DFT results

We ran DFT (PBEsol) on the (100) surface of dicobalt boride in I4/mcm (d_slab = 9.8 Å) and found that its average DOS within approximately ±0.2 eV of the Fermi level is 1.195 states/eV per atom, its spin polarization near the Fermi level is -55.95 % and its maximum atom-resolved spin moment is 1.327 μB.